{"formula": "zincblende GaP", "xc": "r2SCANh", "isotropic modulus of rigidity [GPa]": 59.4, "aggregate Young's modulus [GPa]": 146, "effective isotropic Poisson ratio": 0.229, "elastic modulus C11 [GPa]": 146, "elastic modulus C12 [GPa]": 61.9, "elastic modulus C13 [GPa]": 61.9, "observed": "shear modulus = 56.5 GPa, Young's modulus = 142.9 GPa (zincblende, isotropic polycrystal average), Poisson's ratio = 0.305 (298 K), C11 = 141 GPa, C12 = 63 GPa (zincblende)"}
{"formula": "szomolnokite (FeSO4·H2O)", "sg": "C2/c", "xc": "MS2", "isotropic modulus of rigidity [GPa]": 23.8, "aggregate Young's modulus [GPa]": 61.5, "effective isotropic Poisson ratio": 0.290, "elastic modulus C11 [GPa]": 126, "elastic modulus C12 [GPa]": 59.3, "elastic modulus C13 [GPa]": 33.6}
{"formula": "sanmartinite (ZnWO4)", "xc": "r2SCAN+D3", "isotropic modulus of rigidity [GPa]": 59.0, "aggregate Young's modulus [GPa]": 158, "effective isotropic Poisson ratio": 0.342, "elastic modulus C11 [GPa]": 249, "elastic modulus C12 [GPa]": 118, "elastic modulus C13 [GPa]": 128}
{"formula": "hexagonal Bi2Ge3O9", "sg": "P63/m", "xc": "BEEF-vdW", "isotropic modulus of rigidity [GPa]": 28.6, "aggregate Young's modulus [GPa]": 67.7, "effective isotropic Poisson ratio": 0.184, "elastic modulus C11 [GPa]": 83.9, "elastic modulus C12 [GPa]": 8.1, "elastic modulus C13 [GPa]": 19.6}